formula & case & functional & remark & result \\
\hline
an O vacancy in amorphous In-Zn oxide (In:Zn = 1:3) & mean over samples & HISS + transition-state theory with r²SCAN prefactors & a learned potential made the glass; not checked against measurements & activation energy of the defect's diffusivity (charge +2, 100 to 400 °C) 1.53 eV \\
bixbyite indium(III) oxide & diffusion of the N_O-Vac_O complex, path: the lowest for long-range travel, charge +1 & HSE06 & a rival form or path lies close; not checked against measurements & migration volume (positive if pressure raises the barrier) 4.5 Å³; slope of the migration barrier with tensile biaxial strain in the (001) plane (minimum over orientations) -105 meV/%; slope of the migration barrier with tensile biaxial strain in the (001) plane (maximum over orientations) -12 meV/%; slope of the migration barrier with tensile strain under uniaxial stress along [110] (minimum over orientations) -59 meV/%; slope of the migration barrier with tensile strain under uniaxial stress along [110] (maximum over orientations) 9 meV/% \\